1. SnB4S7 [Pmn2_1]: r²SCAN+rVV10 net magnetic moment μ 0.00 μ_B/atom